r2SCAN meta-GGA gives a neutral Sr self-interstitial (Sr_i) in Ba4SrCa3 [P4/mmm, no. 123] (32-atom cell) a displacement d_max of the most displaced host atom of 3.303 angstrom.

r2SCAN meta-GGA predicts that a neutral H interstitial in HfPtGe [Pnma] (24-atom cell) has a displacement d_max of the most displaced host atom of 0.270 angstrom.

r2SCAN meta-GGA gives a neutral Y self-interstitial (Y_i) in K2YBiS4 [P2/m, no. 10] (32-atom cell) a displacement d_max of the most displaced host atom of 3.473 angstrom.

r2SCAN meta-GGA gives neutral interstitial C (C_i) in Ta6NbMo [Cmmm, no. 65] (32-atom cell) a displacement d_max of the most displaced host atom of 0.345 angstrom.

r2SCAN+D3(BJ) predicts that a neutral Cl self-interstitial (Cl_i) in Ti2Cl3Br3 [P-62m, no. 189] (24-atom cell) has a displacement d_max of the most displaced host atom of 1.694 angstrom.

r2SCAN+D3(BJ) gives neutral interstitial Li (Li_i) in ZrW2MoS8 [Cm, no. 8] (24-atom cell) (remark: doubtful: the cells may differ in a second way, such as a distortion that only some of them made, so their differences needn't come from the stated change) a displacement d_max of the most displaced host atom of 0.956 angstrom.

r2SCAN meta-GGA gives a neutral O self-interstitial (O_i) in Ba3Zr2O6 [I4/mmm, no. 139] (33-atom cell) a displacement d_max of the most displaced host atom of 0.425 angstrom.

r2SCAN meta-GGA predicts that a neutral O interstitial in MgMo2Si2 [P4/mbm] (30-atom cell) has a displacement d_max of the most displaced host atom of 0.214 angstrom.

r2SCAN meta-GGA predicts that neutral interstitial B (B_i) in MoRu3Ni4 [Cm, no. 8] (24-atom cell) has a displacement d_max of the most displaced host atom of 0.231 angstrom.

DFT (PBEsol) predicts that a neutral Hf self-interstitial (Hf_i) in TiHf2NbO8 [P1, no. 1] (36-atom cell) has a displacement d_max of the most displaced host atom of 0.815 angstrom.

r2SCAN meta-GGA gives neutral interstitial O (O_i) in CsAgZrF6 [P312, no. 149] (27-atom cell) a displacement d_max of the most displaced host atom of 1.023 angstrom.

r2SCAN meta-GGA predicts that a neutral O interstitial in MgHf4In5 [P4/mmm] (40-atom cell) has a displacement d_max of the most displaced host atom of 0.226 angstrom.

r2SCAN meta-GGA gives a neutral Li self-interstitial (Li_i) in Fr2LiInCl6 [Fm-3m, no. 225] (30-atom cell) a displacement d_max of the most displaced host atom of 0.399 angstrom.

r2SCAN meta-GGA gives a neutral Ge self-interstitial (Ge_i) in WPt2Ge3 [Pmc21, no. 26] (24-atom cell) a displacement d_max of the most displaced host atom of 1.568 angstrom.

DFT (PBEsol) gives neutral interstitial O (O_i) in GdNi2 [Fd-3m, no. 227] (24-atom cell) a displacement d_max of the most displaced host atom of 0.539 angstrom.

r2SCAN meta-GGA predicts that a neutral Br self-interstitial (Br_i) in Cs3RbBr4 [I4/mmm, no. 139] (32-atom cell) has a displacement d_max of the most displaced host atom of 0.690 angstrom.